{"formula": "orthorhombic BeSeTeZn", "sg": "Pmm2", "xc": "r²SCAN", "lattice constant a [Å]": 3.977, "lattice constant b [Å]": 4.005, "lattice constant c [Å]": 5.685, "density [g/cm³]": 5.151, "mean distance to the nearest neighbour [Å]": 2.385, "shortest distance from Te to its first shell of neighbours [Å]": 2.441}
{"formula": "rhombohedral GaO3Sc", "sg": "R3m", "xc": "B3LYP", "computed smallest direct gap [eV]": 3.982}
{"formula": "Fe3CoMnNi", "sg": "P4mm", "case": "-0.8% biaxial strain in the (001) plane", "xc": "PBEsol", "volume [Å³/atom]": 11}
{"formula": "CdHfPd2", "sg": "Fm-3m", "xc": "r2SCAN-L", "formation energy [eV/atom]": -0.6}
{"formula": "tetragonal Br4Cs2Ge", "sg": "I4/mmm", "xc": "PBE0", "volume [Å³/atom]": 40}
{"formula": "orthorhombic GaHg2NaS4", "sg": "Ama2", "xc": "PBEsol", "formation energy [eV/atom]": -0.5}
{"formula": "orthorhombic scandium monosilicide (ScSi)", "sg": "Pnma", "xc": "MACE-MPA-0 (machine-learned potential)", "shear modulus (Hill average) [GPa]": 70.26, "Young's modulus (Hill average) [GPa]": 168.9, "Poisson's ratio (Hill average)": 0.202, "longitudinal speed of sound in a polycrystal [km/s]": 7.479, "transverse speed of sound in a polycrystal [km/s]": 4.571, "elastic Debye temperature [K]": 573.0}
{"formula": "rhombohedral PtRu", "sg": "R-3m", "xc": "r²SCAN", "density [g/cm³]": 17.05, "mean distance to the nearest neighbour [Å]": 2.729, "lattice constant a [Å]": 2.736, "lattice constant c [Å]": 13.35, "mean distance from the Ru site to its 12 nearest neighbours [Å]": 2.732}
{"formula": "tetragonal AlBaLaO4", "sg": "I4mm", "case": "lattice parameters set to BaLaFeO4 values", "xc": "HSE06", "computed smallest direct gap [eV]": 4.564}
{"formula": "tetragonal IrPdSi2", "sg": "P4mm", "xc": "HSE06", "formation energy [eV/atom]": -0.6}
{"formula": "weberite-type Ag2O7Te2", "case": "under biaxial strain of -1.5% in the (001) plane", "xc": "MACE-MPA-0 (machine-learned potential)", "energy relative to the unstrained cell [meV/atom]": 3.431, "mean in-plane stress, positive in tension [GPa]": -2.669}
{"formula": "tetragonal AlCoCu", "sg": "I4mm", "case": "uniaxial [100] strain of +1.5%", "xc": "PBEsol+DMFT", "largest lasting moment of a d shell in the paramagnet [μB]": 0.187, "largest instantaneous moment of a d shell [μB]": 1.371, "mass enhancement of the quasiparticles": 1.373}